{"formula": "ceria (CeO2)", "sg": "Fm-3m", "case": "interstitial Pd, with the pure elements as reservoirs", "xc": "HSE06 hybrid DFT", "remark": "a lower state may be missing; a hybrid suits this metal reservoir poorly; not checked against measurements", "formation energy with Fermi level in mid gap [eV]": 2.17, "most stable charge with Fermi level in mid gap [e]": 2, "formation energy with Fermi level at valence band top (charge +4) [eV]": -4.06, "formation energy with Fermi level at valence band top (charge +2) [eV]": -1.46, "formation energy with Fermi level at valence band top (charge +1) [eV]": 0.93, "formation energy with Fermi level at valence band top (charge 0) [eV]": 3.79}
{"formula": "zircon-type hafnium orthosilicate", "case": "Re on the Hf site (Re_{Hf}), μi = μi(pure element) for every species", "xc": "rev-vdW-DF2 with HSE06 band edges", "remark": "not checked against measurements", "formation energy with Fermi level in mid gap [eV]": 9.73, "most stable charge with Fermi level in mid gap [e]": 0.00}
{"formula": "ordered Mg0.125Zn0.875Se", "sg": "F-43m", "case": "Pb on the Mg site (Pb_{Mg}), chemically ordered alloy, elemental reservoirs (Δμi = 0 for all species)", "xc": "rev-vdW-DF2 with HSE06 band edges", "remark": "not checked against measurements", "formation energy with Fermi level in mid gap [eV]": 3.08, "most stable charge with Fermi level in mid gap [e]": 0.00}
{"formula": "B1 lead sulphide", "case": "Br on the S site (Br_{S}), μi = μi(pure element) for every species", "xc": "r2SCAN+rVV10 with HSE06 band edges", "remark": "not checked against measurements", "formation energy with Fermi level in mid gap [eV]": -0.20, "most stable charge with Fermi level in mid gap [e]": 1}